DFT results

r²SCAN+rVV10 predicts that a slab model of the orthorhombic Pca21 Hf₀.₅Zr₀.₅O₂ (001) surface (free-standing, 6 cation layers) (polar along c, alternating Hf/Zr cation planes, 26 Å² surface cell with 2 NH₃ added per face, faces named after the polarization direction as cut) (remark: not checked against measurements; the lowest empty level may be a vacuum state; the film left that phase as it relaxed, and what it became depends on the search; sensitive to the arrangement of H; the k-mesh can miss a band edge) has an electron affinity (polarization's positive face) of 0.44 eV, an electron affinity (polarization's negative face) of 1.61 eV and a calculated band gap (counting any surface states) of 3.35 eV. r²SCAN+rVV10 predicts that a free-standing (011) film of 10 cation layers cut from monoclinic (P21/c) ZrO2 (bare) (remark: not checked against measurements; the k-mesh can miss a band edge) has an electron affinity (from the bulk band edge, mean of both faces) of 2.13 eV. one-shot HSE06 on r²SCAN+rVV10 orbitals and geometries gives a slab model of the orthorhombic Pca21 HfO₂ (111) surface (free-standing, 8 cation layers) (polar along c, both faces bare) (remark: not checked against measurements; the k-mesh can miss a band edge) an electron affinity (from the bulk band edge, polarization's positive face) of 0.10 eV and an electron affinity (from the bulk band edge, polarization's negative face) of 3.77 eV.